DFT-r2SCAN gives Ti2Co(110) (space group I4/mmm) a surface formation energy of 2.15 J/m2. DFT-r2SCAN gives Sb2SiO5(100) (space group Cmc2_1) a surface formation energy of 0.06 J/m2. DFT-r2SCAN predicts that ZnGa3ON3(1-20) (space group P1) has a surface formation energy of 1.54 J/m2. r2SCAN+rVV10 gives KRhGa2(001) (space group P4/nmm) a surface formation energy of 0.19 J/m2. r2SCAN+rVV10 gives the (001) surface of CoIn3 (space group P42/mnm) (no spin) a surface formation energy of 1.09 J/m2. DFT-r2SCAN predicts that the (111) surface of Cd31Be7Ga2S40 (space group P1) has a surface formation energy of 0.56 J/m2. DFT-r2SCAN gives the (103) surface of YFe2Si2 (space group I4/mmm) a surface formation energy of 1.62 J/m2. DFT-r2SCAN predicts that ZrGa2(011) (space group Imma) has a surface formation energy of 1.35 J/m2. DFT-r2SCAN predicts that K2Ge2SiO7(10-1) (space group P2_1) has a surface formation energy of 0.74 J/m2. DFT-r2SCAN gives La3RhC4(111) (space group C2/m) a surface formation energy of 0.83 J/m2. DFT-r2SCAN gives KTl3Cr2V2Cl10F2(10-1) (space group P1) (remark: perhaps lowered by a distortion) a surface formation energy of 0.36 J/m2. r2SCAN+rVV10 gives Ca2MgTeSe2(150) (space group Immm) a surface formation energy of 0.56 J/m2. DFT-r2SCAN gives Zr5CN4(10-13) (space group P6_3/mmc) a surface formation energy of 2.26 J/m2. DFT-r2SCAN predicts that the (12-32) surface of Y2Zn16Al (space group R3m) has a surface formation energy of 1.27 J/m2. r2SCAN+rVV10 gives Tc3As7(321) (space group Im-3m) a surface formation energy of 1.17 J/m2. DFT-r2SCAN gives LiCdAl3As4(110) (space group P-43m) a surface formation energy of 0.65 J/m2.